Calculated properties

hybrid DFT (HSE06) predicts that ZrRhCuSi2 in I-4m2 has a calculated band gap Eg of 0.00 eV.
M05-2X predicts that AlVO4 (aluminum orthovanadate) in C2/m has a calculated band gap Eg of 7.26 eV.